First-principles data

DFT (PBEsol) predicts that a Sn_Al center (site 1 of 7) in ordered Ga0.125Al0.875P0.875As0.125 (Cm) (1 in every 14 substituted) has a substitution energy E_sub of 1.84 eV.
TM predicts that a (100) slab of Ag5Al3 (C2/m) (t_film = 13.9 Å) has a density of states within about 0.2 eV of the Fermi energy of 0.283 states/eV per atom.